Simulation summary

Ni at the Σ13 (431)[-111] symmetric tilt grain boundary in fcc Cu, Cu substitutional site, 2.4 Å off the boundary plane, 1 solute/0.98 nm² by r2SCAN (remark: this method missed its lab check) -> dopant or impurity segregation energy, bulk Cu substitutional site as zero (negative if trapped) 0.06 eV